Crystal & Space group & Functional & Mean hole effective mass mh* [m₀] \\
\hline
LiYS2 & P3m1, No. 156 & r2SCAN, averaged at 300 K & 0.97 \\